Computed values

With PBEsol, we obtain for Vac_Al[0] in B20 AlPt (calculated in a cell of 32 atoms) (remark: doubtful) a density of electronic states g(E) within roughly 0.4 eV on either side of the Fermi level of 0.330 states/eV per atom.
Calculations on MoReS3Se in Pmn2_1, #31 with PBE+D3(BJ) yield a density of electronic states g(E) within roughly 0.4 eV on either side of the Fermi level of 0.425 states/eV per atom.
Calculations on Ti3Co2PtGeSi2 in Amm2 with r²SCAN yield a density of electronic states g(E) within roughly 0.4 eV on either side of the Fermi level of 0.677 states/eV per atom.
With PBEsol, we obtain for SnSi5Ge2C4 in Pm a density of electronic states g(E) within roughly 0.4 eV on either side of the Fermi level of 0.194 states/eV per atom.